Simulation summary

Crystal & System & Method & Remark & Harmonic vibrational wavenumber ν̃ [cm-1] & Anharmonic vibrational frequency in the Morse approximation [cm-1] & Harmonic wavenumber after deuteration (H → D) [cm-1] \\
\hline
(101) surface of α-cristobalite SiO$_2$ with 4.9 Q³ silanols/nm² & band of the O-H stretch of OH bonded to Sn (one mode per cell) at the reacting site after the step Sn-O-H* + HfCl4 → Sn-O-HfCl3* + HCl (earlier: SnCl4 binds at O-H and loses Cl as HCl, then H2O replaces the grafted group's Cl with OH, releasing HCl (three times)), cell area 1.6 nm² & r2SCAN+rVV10 & such values missed their lab check in r2SCAN+rVV10; the product may have lower forms & 3798 & 3613 & 2765 \\